According to transition-state theory on RPBE//r²SCAN+rVV10, the reaction O-Fe(C5H5)* + O3 → O-Fe(C5H5O3)* (oxidant's insertion; following O-H* + FeCp2 → O-Fe(C5H5)* + CpH; the grafted Fe is bonded to one O and one OH of the surface) on OH-terminated α-cristobalite SiO2(101), 4.9 single SiOH/nm² (1.63 nm² cell) (remark: not checked against measurements; a barrierless path may exist; one determinant describes ozone poorly) has a log10 of the rate constant in s⁻¹ from an intermediate at 300 °C of 8.0 and a log10 of the rate constant in s⁻¹ from an intermediate at 400 °C of 8.6.